| Crystal | Space group | Case | Theory | Remark | Formation energy [eV per atom] |
|---|---|---|---|---|---|
| rhombohedral InAlS3 | R32, No. 155 | - | RPBE+D3 | doubtful: it includes the strain energy of another functional's geometry | -0.85 |
| orthorhombic CoCuSi2 | Pmc21, No. 26 | - | GGA-PBE | doubtful: it includes the strain energy of another functional's geometry | -0.22 |
| In2GaS4 | P3m1 | sheet, 1 layer | r²SCAN+D4 | doubtful: it includes the strain energy of another functional's geometry | -0.66 |
| tetragonal ordered AlP0.2As0.8 | I-4, No. 82 | - | GGA-PBE | doubtful: it includes the strain energy of another functional's geometry | -0.51 |
| orthorhombic Pt3SiGe | Cmcm, No. 63 | - | GGA-PBEsol | - | -0.58 |
| cubic ordered Rb0.25Na0.75H | Pm-3m, No. 221 | - | PET-MAD-S 1.6+D3(BJ) (machine-learned potential) | - | -0.17 |
| orthorhombic Hf2NbZr3Zn6 | Cmm2, No. 35 | - | SevenNet-0 (machine-learned potential) | - | -0.15 |
| cubic Zr4C3N | Pm-3m, No. 221 | - | GGA-PBE | - | -1.26 |
| monoclinic HfTaS2Se2 | P2/m, No. 10 | - | PBE+D3(BJ) | - | -1.23 |
| Os3RuP8 | C2/m | - | PET-OMat-S (machine-learned potential) | - | -0.55 |
| monoclinic TiSn2S6 | C2/m, No. 12 | sheet, 1-layer-thick film | PBE+D3(BJ) | - | -0.68 |
| ordered GeTe0.75S0.25 | - | sheet | GGA-PBEsol | doubtful: it includes the strain energy of another functional's geometry | -0.02 |